DFT (PBEsol) gives a Mn₂Ga₂Sn(101̄0) slab [P3̄m1, no. 164] (7.5 Å film) a magnetization M of 1.0 μB per atom. HSE06 hybrid DFT gives a Cs₄CrTe₄(110) slab [I4̄2m, no. 121] (21.2 Å film) a magnetization M of 0.2 μB per atom.